Simulation summary

1. trigonal Y2NOCl (P3m1, No. 156): PBEsol elastic modulus C33 108.5 GPa, elastic modulus C44 35.54 GPa, ν (Hill average) 0.303, isotropic aggregate V_P 5.385 km/s, transverse wave speed c_T in a polycrystalline solid 2.861 km/s, elastic-constant Debye temperature T_D 368.9 K
2. orthorhombic strontium zirconate (Pnma, No. 62), ε = +2.4% along [100], all other strain components zero: PET-OMAD-S (machine-learned potential) strain energy E_s 6.094 meV atom⁻¹, σ (uniaxial, tension positive) 5.852 GPa
3. LiYbTe2 (R-3m): HSE06 lattice constant a 4.266 Å, unit-cell parameter c 21.03 Å, crystal density 6.541 g/cm^3, ⟨d_NN⟩ 3.022 Å
4. orthorhombic Sc8AsP5Te2 (Immm, No. 71): HSEsol mean density of states in a window of roughly ±0.4 eV centred on E_F 0.218 states/eV per atom